Calculated properties

Within ωB97X-D3(BJ), gaseous WO2H (name: hydridodioxotungsten) is found to have a vibrational zero-point energy of 0.346 eV. gaseous GaMe2(OH2)⁺ (singlet, cation of: aquadimethylgallium) was studied in ωB97X-D3(BJ), where its vibrational zero-point energy equals 2.657 eV. gaseous SbCl2(NHMe)⁺ (doublet, cation of: dichloro(methylamido)antimony) was studied in ωB97X-D3(BJ) (remark: the ion is at best metastable), where its vibrational zero-point energy equals 1.495 eV. gaseous CCl4⁻ (doublet, much stretched, anion of: carbon tetrachloride) was studied in ωB97X-D3(BJ), where its vibrational zero-point energy equals 0.207 eV, its lowest harmonic wavenumber ν̃_min equals 81 cm⁻¹ and its maximum harmonic vibrational wavenumber equals 840 cm⁻¹. gaseous Mo(dmae) (name: (2-dimethylaminoethoxo)molybdenum) was studied in ωB97X-D3(BJ), where its vibrational zero-point energy equals 3.952 eV. Within ωB97X-D3(BJ), gaseous InF2(NH2) (name: amidodifluoroindium) is found to have a vibrational zero-point energy of 0.782 eV, a lowest harmonic wavenumber ν̃_min of 104 cm⁻¹ and a maximum harmonic vibrational wavenumber of 3681 cm⁻¹. Within ωB97X-D3(BJ), gaseous VH (name: vanadium monohydride) is found to have a vibrational zero-point energy of 0.100 eV and a harmonic frequency ωe of 1608 cm⁻¹. gaseous Cr(CO)4 (name: tetracarbonylchromium) was studied in ωB97X-D3(BJ), where its vibrational zero-point energy equals 0.920 eV.